Simulation summary

Within r2SCAN, the (010) face of orthorhombic Y3Pd2In3 [#63] (slab: large) is found to have an adsorption energy E_ads of H at the r2SCAN level of -0.566 eV, a CO adsorption energy using the regularized-restored SCAN (r²SCAN) functional of -1.76 eV and a difference in adsorption energy (H minus CO) at the r2SCAN level of 1.19 eV. Within HSE06, tetragonal KCa2LaF8 [#139] is found to have a cell volume per atom of 15.3 Å3/atom. The (010) face of monoclinic SrCoGe2O6 [#15] was studied in the study of adsorption in HSE06 (starting from r²SCAN's structures), where its CO adsorption energy (HSE06) equals 0.09 eV, its H2O adsorption energy (HSE06) equals -0.62 eV and its adsorption energy of CO relative to that of H2O at the HSE06 level equals 0.71 eV. cubic V2Ni21B6 [#225] (spin-restricted) was studied in r2SCAN, where its volumetric mass density equals 8.40 g/cm^3, its E_coh per atom equals 5.24 eV atom⁻¹ and its DOS at the Fermi level equals 0.75 per eV per atom. Within r2SCAN, the (20-1) face of monoclinic U2Pt3Al [#12] is found to have a vacuum work function of 3.00 eV. The (101) face of orthorhombic HfCrSi [#62] was studied in r2SCAN, where its surface energy σ equals 2.29 J m⁻². Within r2SCAN, cubic In4Sb3N [#215] is found to have a volumetric mass density of 5.96 g/cm^3, an energy relative to the most stable decomposition products of 221 meV/atom, an E_coh per atom of 2.74 eV atom⁻¹ and a DOS at the Fermi level of 0.34 per eV per atom. Within r²SCAN+rVV10, the (10-10) face of hexagonal calcium monophosphide (CaP) [#189] (against: water) is found to have an IE (semilocal DFT) of 3.26 eV and an electron affinity (semilocal DFT) of 2.67 eV.